DFT results

Calculations on L10 NiAu (ferromagnetic (001) sheets with alternating magnetization) with PBEsol yield a highest spin moment of any atom of 0.213 Bohr magnetons. With PBE, we obtain for La2FeAlO6 (R-3, rhombohedral) a highest spin moment of any atom of 4.144 Bohr magnetons. Calculations on Na4CuPdF8 (P-1, triclinic) with PBEsol yield a highest spin moment of any atom of 0.695 Bohr magnetons. Calculations on MnZnS2 (Cm) with mBJ yield a highest spin moment of any atom of 4.247 Bohr magnetons. Calculations on NiBi2SiO6 (R3, rhombohedral) with PBEsol+U (remark: doubtful) yield a highest spin moment of any atom of 1.740 Bohr magnetons. Calculations on PaCl4 (I41/amd, tetragonal) (in the unit cell of PaBr4) with PBEsol yield a highest spin moment of any atom of 0.918 Bohr magnetons. Calculations on KLaRu2O6 (I-42m, tetragonal) with HSE06 yield a highest spin moment of any atom of 1.401 Bohr magnetons. Calculations on CdSn3Cu2O6 (P4mm) (-2.25% biaxial strain in the (001) plane, other dimensions held) with PBE+D3(BJ) (remark: doubtful) yield a highest spin moment of any atom of 0.140 Bohr magnetons. Calculations on Ti7Cu3Al4 (P4mm) (-2% biaxial strain in the (001) plane) with PBE (remark: doubtful) yield a highest spin moment of any atom of 0.169 Bohr magnetons. Calculations on W2V2SeTe7 (P3m1, trigonal) (in the unit cell of W2Mo2SeTe7) with r²SCAN yield a highest spin moment of any atom of 1.175 Bohr magnetons. Calculations on KFeCl3 (Pnma, orthorhombic) (biaxial ε_∥ = -1.5%, (010) plane) with PBEsol yield a highest spin moment of any atom of 3.384 Bohr magnetons, an energy relative to the unstrained structure of 2.171 meV atom⁻¹ and a ⟨σ_∥⟩ (tension positive) of -0.365 GPa. In the lab, unstrained KFeCl3 (Pnma) shows an ordered moment of 4.1 μB (for Fe, 4.2 K, neutron diffraction). With PBE+D3(BJ), we obtain for TiReSe4 (P-6m2, hexagonal) (in the unit cell of WReSe4) (remark: doubtful) a highest spin moment of any atom of 0.259 Bohr magnetons.